First-principles data

| Formula | Symmetry | Functional | Cell volume per atom [Å³ per atom] |
|---|---|---|---|
| K2MgGeS4 | Fddd | r²SCAN+rVV10 | 27 |
| BaSc8As4Se6 | P2/m | DFT-r2SCAN | 24 |
| Rh3Cu | No. 139 | DFT-r2SCAN | 13 |
| CoNiGeAs | No. 31 | DFT-r2SCAN | 13 |